Formula & Symmetry & System & Theory & Remark & Result \\
\hline
HfSiO$_{4}$ & No. 141 & substitutional As on the O site & DD-RSH-CAM & this method missed its lab check on levels & zero-phonon transition energy for hole capture by the q = -1 defect 5.42 eV; relaxation energy for hole capture in charge state -1 1.09 eV; avg. phonon energy (h⁺ capture at q = -1) 67 meV; lower limit of the Huang-Rhys parameter for hole capture at q = -1 16.4; classical hole capture barrier (q = -1) 4.29 eV; emission peak energy for radiative hole capture in charge state -1 4.33 eV \\
splitting of chemisorbed SiH$_{3}$Cl into adsorbed SiH$_{2}$Cl and a hydrogen adatom on Si-terminated NiSi$_{2}$(111) & - & - & r²SCAN+rVV10//rev-vdW-DF2 & the same calculation in rev-vdW-DF2 missed its lab check & reaction barrier measured from the adsorbed reactant 0.56 eV; transition-state energy relative to the gas-phase reactant 0.26 eV \\
F-for-O substitution in amorphous Ga-Zn oxide with 1 Ga to every 1 Zn & - & charge -1, as a fluoride ion, with two electrons trapped near it, with F bonded to Ga at 2.04 Å, Zn at 2.07 Å & r²SCAN & a learned potential made the glass; in a larger cell the conduction band may take its electrons & highest harmonic vibrational frequency of the defect atoms (host fixed) 334 1/cm; atoms-in-molecules (AIM) charge on that fluorine atom -0.82 e \\
W((CH3)3CN)2 adsorbed on W(110) & - & - & rev-vdW-DF2 & - & shortest adsorbate-surface W-W bond length 2.58 angstrom; nearest surface W distance from adsorbate N 1.99 angstrom; maximum C–C bond distance in the adsorbate 1.54 angstrom; d_W–N of the adsorbed species 2.00 angstrom; d_C–N of the adsorbed species 1.47 angstrom \\